DFT results

At the ωB97M-V//ωB97X-D3(BJ) level, gaseous Ge(iPr)Cl3 (name: trichloro(isopropyl)germane) (remark: not checked against measurements) shows a vertical ionization potential of 10.65 eV, an AIE of 9.73 eV, an EA (adiabatic) of 1.25 eV and an anion VDE of 3.04 eV.

At the r2SCAN+rVV10 level, a (110) superlattice of rock-salt MgO and CaO (2 and 2 cation planes in turn, stress-free, space group Pmmn) (remark: not checked against measurements) shows an average Mg bond length of 2.169 angstrom, a minimum first-shell bond length R_min of Mg of 2.096 angstrom, an effective number of neighbours coordinating magnesium of 5.7, a max. Mg displacement from ideal site of 0.06 angstrom, an average Ca bond length of 2.319 angstrom and a minimum first-shell bond length R_min of Ca of 2.291 angstrom.